Calculated properties

DFT-r2SCAN predicts that PbSnBeSe₃ in I4mm, #107 has a crystallographic density Dx of 6.176 g/cc, a ⟨dNN⟩ of 2.433 Å, an a-axis length of 4.216 Å, a unit cell dimension c of 17.30 Å and an avg. NN distance at the Be site (2 neighbors) of 2.195 Å.
DFT-r2SCAN gives TiRuIr₂ in P4/mmm, #123 a crystallographic density Dx of 15.53 g/cc, a ⟨dNN⟩ of 2.720 Å, an a-axis length of 3.854 Å, a unit cell dimension c of 3.838 Å and an avg. NN distance at the Ti site (12 neighbors) of 2.722 Å.
r2SCAN+D3(BJ) predicts that Cd₂SnGeS₆ in R3, #146 has a crystallographic density Dx of 4.819 g/cc, a ⟨dNN⟩ of 2.453 Å, an a-axis length of 6.423 Å, a unit cell dimension c of 17.61 Å and an avg. NN distance at the Cd site (3 neighbors) of 2.545 Å.
r2SCAN+D3(BJ) predicts that SbSeBr (antimony selenobromide) in P3m1, #156 (P3m1 ordering, 25% unlike pairs) has a crystallographic density Dx of 5.381 g/cc, a ⟨dNN⟩ of 2.875 Å, an a-axis length of 3.911 Å and a unit cell dimension c of 26.15 Å. In experiments on SbSeBr (Pnma), the density is 5.57 g/cm³ (298 K, X-ray).
DFT-PBEsol predicts that CoRuFe₁₆ in C2/m, #12 has a crystallographic density Dx of 9.634 g/cc, a ⟨dNN⟩ of 2.388 Å, an a-axis length of 8.047 Å, a b of 7.282 Å, a unit cell dimension c of 6.849 Å and an interaxial angle β in the conventional cell of 115.2 degrees.
r2SCAN+rVV10 gives Pb2ZnO2Cl2 in C2/m a crystallographic density Dx of 6.982 g/cc, a ⟨dNN⟩ of 2.247 Å, an a-axis length of 11.50 Å, a b of 3.790 Å, a unit cell dimension c of 7.490 Å and an interaxial angle β in the conventional cell of 121.9 degrees.
DFT-r2SCAN predicts that TiCo₂PtSi₅ in P3m1, #156 has a crystallographic density Dx of 6.573 g/cc, a ⟨dNN⟩ of 2.324 Å, an a-axis length of 3.836 Å, a unit cell dimension c of 9.934 Å and an avg. NN distance at the Pt site (8 neighbors) of 2.510 Å.
DFT-PBEsol gives TiV₃C₂N₂ in P6̄m2, #187 a crystallographic density Dx of 5.754 g/cc, a ⟨dNN⟩ of 2.087 Å, an a-axis length of 2.830 Å, a unit cell dimension c of 10.51 Å and an avg. NN distance at the Ti site (6 neighbors) of 2.127 Å.
DFT-r2SCAN predicts that In4NP2Sb in P3m1 (P3m1 order with 10% unlike pairs) has a crystallographic density Dx of 5.446 g/cc, a ⟨dNN⟩ of 2.455 Å, an a-axis length of 4.130 Å and a unit cell dimension c of 27.12 Å.
DFT-r2SCAN predicts that SrCuSi in P63/mmc has a crystallographic density Dx of 4.383 g/cc, a ⟨dNN⟩ of 2.682 Å, an a-axis length of 4.083 Å, a unit cell dimension c of 9.408 Å and an avg. NN distance at the Si site (3 neighbors) of 2.357 Å.
DFT-r2SCAN gives Ta₅Ir₄Pd in P4/mmm, #123 a crystallographic density Dx of 18.53 g/cc, a ⟨dNN⟩ of 2.795 Å, an a-axis length of 2.855 Å, a unit cell dimension c of 19.57 Å and an avg. NN distance at the Ta site (12 neighbors) of 2.826 Å.
DFT-r2SCAN predicts that AgAl in P2₁3, #198 has a crystallographic density Dx of 6.746 g/cc, a ⟨dNN⟩ of 2.647 Å, an a-axis length of 5.102 Å and an avg. NN distance at the Ag site (13 neighbors) of 2.924 Å.
DFT-PBEsol gives La₂CoSn in Pnma, #62 a crystallographic density Dx of 7.068 g/cc, a ⟨dNN⟩ of 2.689 Å, an a-axis length of 8.487 Å, a b of 4.280 Å, a unit cell dimension c of 11.78 Å and an avg. NN distance at the Co site (9 neighbors) of 2.810 Å.
DFT-r2SCAN gives In3Al2N4As in Imm2 a crystallographic density Dx of 5.704 g/cc, a ⟨dNN⟩ of 2.077 Å, an a-axis length of 3.425 Å, a b of 3.579 Å, a unit cell dimension c of 25.14 Å and an avg. NN distance at the N site (4 neighbors) of 2.094 Å.
DFT-PBEsol gives simple cubic tin a crystallographic density Dx of 7.064 g/cc, a ⟨dNN⟩ of 3.033 Å, an a-axis length of 3.033 Å and an avg. NN distance at the Sn site (6 neighbors) of 3.033 Å. When Sn (A5, I41/amd) is measured, the density is 7.3 g/cm³ (298 K).
DFT-r2SCAN predicts that Fe₄Co₃MnB₄ in Amm2, #38 has a crystallographic density Dx of 7.609 g/cc, a ⟨dNN⟩ of 2.110 Å, an a-axis length of 7.175 Å, a b of 4.216 Å, a unit cell dimension c of 7.190 Å and an avg. NN distance at the Mn site (15 neighbors) of 2.501 Å.
DFT-r2SCAN gives TiTaNb₃ in Fmm2, #42 a crystallographic density Dx of 9.449 g/cc, a ⟨dNN⟩ of 2.841 Å, an a-axis length of 3.304 Å, a b of 4.625 Å, a unit cell dimension c of 23.35 Å and a d_avg (Nb site to first-shell neighbours) of 2.942 Å.
DFT-r2SCAN gives Zr₃Ta₅N₆ in C2/m, #12 a crystallographic density Dx of 12.01 g/cc, a ⟨dNN⟩ of 2.189 Å, an a-axis length of 6.259 Å, a b of 8.917 Å, a unit cell dimension c of 6.254 Å and an interaxial angle β in the conventional cell of 90.68 degrees.
DFT-r2SCAN predicts that HfGe₂ (hafnium digermanide) in P6/mmm, #191 has a crystallographic density Dx of 9.672 g/cc, a ⟨dNN⟩ of 2.675 Å, an a-axis length of 4.326 Å, a unit cell dimension c of 3.430 Å and a shortest interatomic distance involving Hf of 3.030 Å.
DFT-r2SCAN predicts that Mn₅Al₃ in I4/mcm, #140 has a crystallographic density Dx of 4.981 g/cc, a ⟨dNN⟩ of 2.532 Å, an a-axis length of 6.846 Å, a unit cell dimension c of 10.12 Å and a d_avg (Al site to first-shell neighbours) of 2.689 Å.
DFT-r2SCAN gives AlB₂P₂Sb in P3m1, #156 a crystallographic density Dx of 3.824 g/cc, a ⟨dNN⟩ of 2.130 Å, an a-axis length of 3.604 Å, a unit cell dimension c of 8.971 Å and an avg. NN distance at the Al site (4 neighbors) of 2.307 Å.
DFT-PBEsol predicts that SrCaFeN₂ in C2/m, #12 (remark: not the ground state) has a crystallographic density Dx of 4.241 g/cc, a ⟨dNN⟩ of 2.059 Å, an a-axis length of 11.37 Å, a b of 4.973 Å, a unit cell dimension c of 7.208 Å and an interaxial angle β in the conventional cell of 125.6 degrees.
DFT-r2SCAN gives La₄CoPdN₄ in Cmmm, #65 a crystallographic density Dx of 7.335 g/cc, a ⟨dNN⟩ of 2.152 Å, an a-axis length of 5.313 Å, a b of 12.48 Å, a unit cell dimension c of 5.307 Å and an avg. NN distance at the Co site (2 neighbors) of 1.837 Å.
DFT-r2SCAN gives In3LaAs2 in P-3m1 a crystallographic density Dx of 7.013 g/cc, a ⟨dNN⟩ of 3.006 Å, an a-axis length of 5.127 Å, a unit cell dimension c of 6.586 Å and a d_avg (In site to first-shell neighbours) of 3.172 Å.